Simulation summary

## Y4GaN5 in P2/m
DFT (r2SCAN) results
formation energy: -1.6 eV/atom

## La2AlCr2N5 in P21/c
DFT (r2SCAN) results
largest atomic moment: 2.16 μB
magnetisation: 0.00 T
size of the spin polarisation at Fermi level: 0.00 %
lead of parallel spins over the best other order: -151 meV per magnetic atom

## Fe3(PO4)(OH)6·3H2O in C2/m
r2SCAN+U+rVV10 results
bulk modulus: 69 GPa

## FeTe2 in C2/m
DFT (r2SCAN) results
formation energy: 0.0 eV/atom
experiment: FeTe2 (Pnnm): formation enthalpy -17.2 kcal/mol (298 K)

## Al4Ge3SiSe4 in Pm
r2SCAN+rVV10 results
volume: 24 Å³/atom

## Si4C4HCl in P3m1
DFT (r2SCAN) results
density: 2.86 g/cm³
energy above competing phases: 52 meV/atom
cohesive energy: 5.67 eV/atom

## Nb2VO5 in P-1
r2SCAN+U results
volume: 12 Å³/atom

## TaMoO5 in C2/c
r2SCAN+U results
remark: the magnetic order is undecided
largest atomic moment: 0.54 μB
magnetisation: 0.14 T
lead of parallel spins over the best other order: 0.0 meV per magnetic atom

## Zn3WO6 in Pna21
DFT (r2SCAN) results
volume: 11 Å³/atom

## Rh3Ir2O7 in P3
DFT (r2SCAN) results
remark: the magnetic order is undecided
largest atomic moment: 0.41 μB
magnetisation: 0.13 T
size of the spin polarisation at Fermi level: 65 %
lead of parallel spins over the best other order: 0.0 meV per magnetic atom

## Y2Mn3Ni in P63/mmc
DFT (r2SCAN) results
bulk modulus: 67 GPa

## Ge2TeS6 in P21/c
r2SCAN+rVV10 results
formation energy: -0.2 eV/atom